{"formula": "Ni3Cd", "sg": "I4/mmm", "case": "spins ferromagnetic", "xc": "AM05", "net magnetization [μ_B/atom]": 0.21}
{"formula": "YMn₃Al₃GaO₁₂", "sg": "R-3", "case": "parallel (FM) spin order", "xc": "DFT (PBEsol)", "net magnetization [μ_B/atom]": 0.60}
{"formula": "Fe₃Ni₅", "sg": "P4/mmm", "case": "under 9 GPa", "xc": "DFT (PBEsol)", "net magnetization [μ_B/atom]": 1.28}
{"formula": "Fe₃Pt₁₂Cu", "sg": "P4/mmm", "xc": "DFT (PBEsol)", "remark": "not the ground state", "net magnetization [μ_B/atom]": 0.77}